Compound; Space group; Case; Functional; Result
GeSi2O6; C2; -3% biaxial strain in the (001) plane; DFT-PBEsol; "unit-cell edge length a 8.400 Å; unit cell dimension b 4.775 Å; c-axis length 5.565 Å; density ρ 3.344 g cm⁻³; mean nearest-neighbour (NN) spacing 1.638 Å; minimum first-shell distance around Si 1.621 Å"
Ti2NBr; Pmm2; +1.5% biaxial strain in the (001) plane; MS2; "density of states within about 0.2 eV of the Fermi energy 0.469 states/eV per atom; mean Fermi velocity ⟨vF⟩ 2.250 10⁵ m/s"
PbSi2Ge3; I-4m2, No. 119; -; SevenNet-l3i5 (machine-learned potential); V/N 25.3 Å3/atom
Ti-Ta-Nb-Ir compound TiTaNbIr9; P4mm, No. 99; -; DFT-PBE; V/N 14.9 Å3/atom